Simulation summary

[r²SCAN] TlBaVO₄ in Pnma: computed band gap = 3.8 eV
[HSE] Y₂Cu₄ZnSi₃ in P4̄m2: computed band gap = 0.0 eV
[HSE] LiFe₂I₂Br₆ in P1̄: computed band gap = 1.1 eV
[HSE] Na₃Y₃MoO₈ in C2/m: computed band gap = 1.9 eV
[HSE] Sr₂SnI₆ in C2/m: computed band gap = 3.0 eV
[HSE] BiCoF₆ in P1̄: computed band gap = 3.0 eV
[HSE] Rb₃EuF₇ in Cm: computed band gap = 1.0 eV
[HSE] kröhnkite-type Na₂Mn(SO₄)₂·2H₂O: computed band gap = 5.9 eV
[HSE] Cs₂OsBrCl₅ in I4mm: computed band gap = 1.5 eV
[HSE] TlSr₂Nb₃O₁₀ in P4/mmm: computed band gap = 2.8 eV
[r2SCAN+rVV10] C₄H₁₀ClN in Pnma: computed band gap = 5.7 eV
[r²SCAN] SrMgAl₂Ge₂ in P3̄m1: computed band gap = 0.0 eV
[r²SCAN] LiBa2CoH6 in P-3m1: computed band gap = 0.9 eV
[HSE] NiGaCr4Se8 in F-43m: computed band gap = 0.8 eV
[HSE] CoPdRhS₄ in Imma: computed band gap = 0.0 eV
[r²SCAN] Ba2Mg9In3 in C2/c: computed band gap = 0.0 eV